Simulation summary

At the r2SCAN level, GdCu2O4 in C2/c shows a density of states effective mass for electrons of 1.6 m_0, a NC (300 K) of 5.2e+19 cm^-3, a separation between the lowest conduction band and the next one of the same spin of 0.47 eV, an effective mass (holes) of 5.9 m_0, a density-of-states mass md* for holes of 8.2 m_0 and an effective DOS Nv (T = 300 K) of 5.9e+20 cm^-3.